{"compound": "HgMg7S6Se2", "space_group": "P3m1", "method": "PBEsol", "volume [Å³/atom]": 23.8}
{"compound": "SnPtS₄", "space_group": "P3m1, #156", "system": "biaxially strained by -2% in the (0001) plane", "method": "rev-vdW-DF2", "strain normal to the (0001) plane [%]": 2.261}
{"compound": "YHf₂Al₄", "space_group": "I4/mmm, #139", "method": "SOGGA", "volume [Å³/atom]": 19.7}
{"compound": "Rb5AgO2S", "space_group": "P4/mmm", "method": "HSE06", "density [g/cm³]": 3.441, "mean distance to the nearest neighbour [Å]": 2.616, "lattice constant a [Å]": 5.519, "lattice constant c [Å]": 9.495, "mean distance from the S site to its 12 nearest neighbours [Å]": 3.697}
{"compound": "GeI3", "space_group": "R-3", "system": "-1.5% biaxial strain in the (10-10) plane", "method": "GW (G0W0@r²SCAN)", "calculated smallest direct gap [eV]": 3.974}
{"compound": "Ge₂Bi₂Te₅", "system": "two-dimensional crystal", "method": "HSE12s", "calculated smallest direct gap [eV]": 1.228}
{"compound": "TiS3", "space_group": "P21/m", "method": "HSE06+D3", "shortest distance from S to its first shell of neighbours [Å]": 2.013, "longest distance from S to its first shell of neighbours [Å]": 2.631}
{"compound": "tin monoxide (SnO)", "space_group": "Pca2₁, #29", "system": "+3% uniaxial deformation along [100]", "method": "LDA", "hole mass (harmonic mean over directions) [m_e]": 0.936, "energy relative to the unstrained cell [meV/atom]": 1.993, "uniaxial stress, positive in tension [GPa]": 1.508}